Calculated properties

According to LDA, Mg1 Pb4 S2 Se3(11-20) surface (space group R3m) (6.2 Å thick film) (remark: doubtful: the cells may differ in a second way, such as a distortion that only some of them made, so their differences needn't come from the stated change) has an electron affinity (EA) of 4.32 eV.
At the HISS level, the (001) surface of LaCoO3 (space group Pnma) (5.4 Å film) (remark: doubtful: this k-mesh is coarse for a metal) shows an electron affinity (EA) of 3.62 eV.
At the SOGGA level, Ca1 O4 Y1(010) surface (space group Cm) (7.5 Å thick film) shows an electron affinity (EA) of 4.92 eV.
According to LDA, K1 O2 Sc1(11-20) surface (space group P63/mmc) (4.8 Å thick film) has an electron affinity (EA) of 1.51 eV.
According to PBEsol, As2 B1 In3 Sb2(010) surface (space group Cm) (8.4 Å thick film) has an electron affinity (EA) of 4.07 eV.
According to LDA, the (110) surface of Sc4GeTe4 (space group C2/m) (7.6 Å film) has an electron affinity (EA) of 4.31 eV.
At the PBEsol level, Ag1 Al1 Cd2 S4(100) surface (space group I-42m) (11.5 Å thick film) shows an electron affinity (EA) of 5.01 eV.
According to r²SCAN, ordered Hg0.4Zn0.6Te(11-20) surface (space group R3m) (8.8 Å thick film) has an electron affinity (EA) of 3.82 eV.
At the LDA level, Bi1 P1 Sr2 Zn1(110) surface (space group Cmc21) (8.5 Å thick film) shows an electron affinity (EA) of 2.45 eV.
At the r²SCAN+D3(BJ) level, a sheet of MgBi2Te4 (space group R-3m) (1 layer) shows an electron affinity (EA) of 3.90 eV.
According to HISS, the (10-10) surface of InAl2P2As (space group P63mc) (3.5 Å film) has an electron affinity (EA) of 2.84 eV.
According to HSE06, Al1 Ga1 N1 P1(110) surface (space group Pmc21) (15.2 Å thick film) has an electron affinity (EA) of 3.87 eV.